Crystal; Symmetry; System; Theory; Result
(110)-oriented Co1 Rh4 surface; No. 87; slab thickness = 12.5 Å; r2SCAN; "mean NN distance 2.583 Å; slab thickness between the outermost nuclei 11.50 Å; shortest interatomic contact 2.522 Å"
Sc2FeCo3; -; (10-10) film, about 8 Å thick (on the ordered crystal's own axes), with Zr for the outermost Sc; PBEsol; "mean NN distance 2.477 Å; vertical height h between the lowest and highest atoms 7.036 Å; nearest-neighbour distance from a substitution site to the rest of the slab 2.704 Å"